Simulation summary

Within DFT (r2SCAN), an unsupported 0.83-nm-thick nanosheet with (110) faces, made of cubic platinum dialuminide [Fm3̄m, No. 225] (number of atomic layers: 4, T: 300 K, transport axis: [11̄0]) (remark: not checked against measurements) is found to have a ballistic conductance per width G/W at -0.2 eV relative to the Fermi level of 6.80 G₀/nm, a ballistic conductance per width G/W at -0.1 eV relative to the Fermi level of 7.42 G₀/nm, a ballistic conductance per width G/W at +0.1 eV relative to the Fermi level of 7.09 G₀/nm and a ballistic conductance per width G/W at +0.2 eV relative to the Fermi level of 8.09 G₀/nm.
Within RPBE on rescaled r²SCAN geometries, a free-standing 1.16 nm thick (010) film of Cu3Al [Pmmn] (with the a axis shorter than b, 9 atomic layers, both faces Al/Cu-terminated, 300 K, current along [100]) (remark: not checked against measurements) is found to have a ballistic conductance per unit width of 13.7 G₀/nm, a specific ballistic conductance Gb/A of 0.901 ×10¹⁵ S/m², a conductance per unit cross section relative to bulk in the ballistic limit of 0.889 and a relative conductivity σ/σ_bulk (constant-τ approximation, same τ for both) of 0.924.
Within PBEsol + non-self-consistent spin-orbit coupling on rescaled r²SCAN geometries, an unsupported 1.78-nm-thick nanosheet with (101̄0) faces, made of trigonal tantalum heminitride [P3̄m1, No. 164] ([0001] transport at 300 K, 20-atomic-layer slab with two Ta-terminated surfaces, each cleaved 0.89 Å above the underlying Ta layer) (remark: not checked against measurements; functionals differ widely on its moments) is found to have a ballistic conductance per unit width of 14.5 G₀/nm, a specific ballistic conductance Gb/A of 0.637 ×10¹⁵ S/m², a conductance per unit cross section relative to bulk in the ballistic limit of 0.742 and a relative conductivity σ/σ_bulk (constant-τ approximation, same τ for both) of 0.392.
Within r²SCAN on rescaled PBEsol geometries, an unsupported 1.8-nm-thick nanosheet with (111) faces, made of cubic nickel [Fm3̄m, No. 225] (number of atomic layers: 9, T: 300 K, transport axis: [12̄1]) (remark: not checked against measurements) is found to have a ballistic conductance per width G/W at -0.2 eV relative to the Fermi level of 31.5 G₀/nm, a ballistic conductance per width G/W at -0.1 eV relative to the Fermi level of 32.2 G₀/nm, a ballistic conductance per width G/W at +0.1 eV relative to the Fermi level of 34.2 G₀/nm and a ballistic conductance per width G/W at +0.2 eV relative to the Fermi level of 34.0 G₀/nm.
Within DFT (r2SCAN), an unsupported 2.14-nm-thick nanosheet with (001) faces, made of tetragonal Ru-Al compound Ru₂Al₃ [I4/mmm, No. 139] (15-atomic-layer slab, both surfaces Al-terminated, unrelaxed spacing of 1.26 Å to the subsurface Ru layer, T = 300 K, transport along [010]) (remark: not checked against measurements) is found to have a ballistic conductance per width G/W at -0.2 eV relative to the Fermi level of 15.0 G₀/nm, a ballistic conductance per width G/W at -0.1 eV relative to the Fermi level of 14.1 G₀/nm, a ballistic conductance per width G/W at +0.1 eV relative to the Fermi level of 12.7 G₀/nm and a ballistic conductance per width G/W at +0.2 eV relative to the Fermi level of 12.0 G₀/nm.
Within DFT (r2SCAN), an unsupported 1.86-nm-thick nanosheet with (110) faces, made of cubic ruthenium monosilicide [Pm3̄m, No. 221] (number of atomic layers: 9, T: 300 K, transport axis: [001]) (remark: not checked against measurements) is found to have a ballistic conductance per unit width of 15.8 G₀/nm, a specific ballistic conductance Gb/A of 0.660 ×10¹⁵ S/m², a conductance per unit cross section relative to bulk in the ballistic limit of 1.52 and a relative conductivity σ/σ_bulk (constant-τ approximation, same τ for both) of 1.07.
An unsupported 1.74-nm-thick nanosheet with (110) faces, made of cubic tantalum(IV) carbide [Fm3̄m, No. 225] (number of atomic layers: 11, T: 300 K, transport axis: [11̄0]) was studied in DFT (r2SCAN) (remark: not checked against measurements), where its ballistic conductance per width G/W at -0.2 eV relative to the Fermi level equals 15.6 G₀/nm, its ballistic conductance per width G/W at -0.1 eV relative to the Fermi level equals 15.7 G₀/nm, its ballistic conductance per width G/W at +0.1 eV relative to the Fermi level equals 15.3 G₀/nm and its ballistic conductance per width G/W at +0.2 eV relative to the Fermi level equals 14.4 G₀/nm.
Within DFT (r2SCAN), an unsupported 0.66-nm-thick nanosheet with (112) faces, made of tetragonal niobium monophosphide [I4₁md, No. 109] (6 atomic layers thick, different top and bottom surfaces, ordered adsorption of F (3.4 atoms/nm²) on the Nb-terminated top only, conduction along [11̄0] at 300 K) (remark: not checked against measurements; magnetic here, unlike the bulk, perhaps spuriously; functionals differ widely on its moments; another spin state competes) is found to have a ballistic conductance per unit width of 2.59 G₀/nm, a specific ballistic conductance Gb/A of 0.306 ×10¹⁵ S/m², a conductance per unit cross section relative to bulk in the ballistic limit of 4.63, a relative conductivity σ/σ_bulk (constant-τ approximation, same τ for both) of 1.79, a G↑/(G↑ + G↓) in the ballistic limit (↑ = majority spin) of 72 % and a ballistic conductance normalised by that of the bare film for the same transport direction of 2.14.
An unsupported 2.32-nm-thick nanosheet with (0001) faces, made of hexagonal vanadium disilicide [P6₂22, No. 180] (number of atomic layers: 11, T: 300 K, transport axis: [112̄0]) was studied in PBEsol on rescaled r²SCAN geometries (remark: not checked against measurements), where its ballistic conductance per width G/W at -0.2 eV relative to the Fermi level equals 10.1 G₀/nm, its ballistic conductance per width G/W at -0.1 eV relative to the Fermi level equals 9.78 G₀/nm, its ballistic conductance per width G/W at +0.1 eV relative to the Fermi level equals 10.3 G₀/nm and its ballistic conductance per width G/W at +0.2 eV relative to the Fermi level equals 8.88 G₀/nm.
Within RPBE on rescaled r²SCAN geometries, an unsupported 2.28-nm-thick nanosheet with (112) faces, made of tetragonal titanium trialuminide [I4/mmm, No. 139] (D0_22, 10 atomic layers thick, T = 300 K, transport along [11̄0]) (remark: not checked against measurements; functionals differ widely on its moments) is found to have a ballistic conductance per width G/W at -0.2 eV relative to the Fermi level of 10.2 G₀/nm, a ballistic conductance per width G/W at -0.1 eV relative to the Fermi level of 9.75 G₀/nm, a ballistic conductance per width G/W at +0.1 eV relative to the Fermi level of 8.16 G₀/nm and a ballistic conductance per width G/W at +0.2 eV relative to the Fermi level of 8.38 G₀/nm.
Within PBEsol + non-self-consistent spin-orbit coupling on rescaled r²SCAN geometries, an unsupported 0.42-nm-thick nanosheet with (011̄2) faces, made of trigonal Pt-Al compound Pt₂Al₃ [P3̄m1, No. 164] (number of atomic layers: 6, T: 300 K, transport axis: [21̄1̄0]) (remark: not checked against measurements) is found to have a ballistic conductance per unit width of 3.47 G₀/nm, a specific ballistic conductance Gb/A of 0.637 ×10¹⁵ S/m², a conductance per unit cross section relative to bulk in the ballistic limit of 1.33 and a relative conductivity σ/σ_bulk (constant-τ approximation, same τ for both) of 0.824.
An unsupported 2-nm-thick nanosheet with (101) faces, made of tetragonal zirconium trialuminide [I4/mmm, No. 139] (D0_23 structure, 41-layer slab, both surfaces Al-terminated, cut plane 0.49 Å above the next Al layer, T = 300 K, current along [010]) was studied in PBEsol on rescaled r²SCAN geometries (remark: not checked against measurements), where its ballistic conductance per width G/W at -0.2 eV relative to the Fermi level equals 9.15 G₀/nm, its ballistic conductance per width G/W at -0.1 eV relative to the Fermi level equals 10.1 G₀/nm, its ballistic conductance per width G/W at +0.1 eV relative to the Fermi level equals 8.75 G₀/nm and its ballistic conductance per width G/W at +0.2 eV relative to the Fermi level equals 8.17 G₀/nm.
An unsupported 1.19-nm-thick nanosheet with (111) faces, made of cubic gold [Fm3̄m, No. 225] (thickness: 5 atomic layers, top-side adsorbate: ordered Cl at 6.8 atoms/nm², temperature: 300 K, transport direction: [12̄1]) was studied in PBEsol on rescaled r²SCAN geometries (remark: not checked against measurements; the adsorbed atoms are so close that they probably repel and overlap), where its ballistic conductance per unit width equals 11.9 G₀/nm, its specific ballistic conductance Gb/A equals 0.781 ×10¹⁵ S/m², its conductance per unit cross section relative to bulk in the ballistic limit equals 0.884, its relative conductivity σ/σ_bulk (constant-τ approximation, same τ for both) equals 0.678 and its ballistic conductance normalised by that of the bare film for the same transport direction equals 0.905.
An unsupported 3.11-nm-thick nanosheet with (110) faces, made of tetragonal copper dialuminide [I4/mcm, No. 140] (29-layer slab, Al-terminated on both sides, outermost Al–Al interlayer spacing 1.35 Å before relaxation, ordered H adlayer on the top surface at 4.9 atoms/nm², transport along [001] at 300 K) was studied in RPBE on rescaled r²SCAN geometries (remark: not checked against measurements), where its ballistic conductance per width G/W at -0.2 eV relative to the Fermi level equals 28.5 G₀/nm, its ballistic conductance per width G/W at -0.1 eV relative to the Fermi level equals 31.2 G₀/nm, its ballistic conductance per width G/W at +0.1 eV relative to the Fermi level equals 28.8 G₀/nm and its ballistic conductance per width G/W at +0.2 eV relative to the Fermi level equals 27.4 G₀/nm.
An unsupported 3-nm-thick nanosheet with (111) faces, made of cubic cobalt metal [Fm3̄m, No. 225] (number of atomic layers: 15, T: 300 K, transport axis: [101̄]) was studied in r²SCAN on rescaled PBEsol geometries (remark: not checked against measurements), where its ballistic conductance per width G/W at -0.2 eV relative to the Fermi level equals 44.6 G₀/nm, its ballistic conductance per width G/W at -0.1 eV relative to the Fermi level equals 44.5 G₀/nm, its ballistic conductance per width G/W at +0.1 eV relative to the Fermi level equals 44.7 G₀/nm and its ballistic conductance per width G/W at +0.2 eV relative to the Fermi level equals 46.0 G₀/nm.
An unsupported 1.48-nm-thick nanosheet with (112̄0) faces, made of trigonal Pd-Al compound Pd₂Al₃ [P3̄m1, No. 164] (number of atomic layers: 7, T: 300 K, transport axis: [11̄00]) was studied in PBEsol + non-self-consistent spin-orbit coupling on rescaled r²SCAN geometries (remark: not checked against measurements), where its ballistic conductance per width G/W at -0.2 eV relative to the Fermi level equals 9.19 G₀/nm, its ballistic conductance per width G/W at -0.1 eV relative to the Fermi level equals 9.49 G₀/nm, its ballistic conductance per width G/W at +0.1 eV relative to the Fermi level equals 9.03 G₀/nm and its ballistic conductance per width G/W at +0.2 eV relative to the Fermi level equals 9.26 G₀/nm.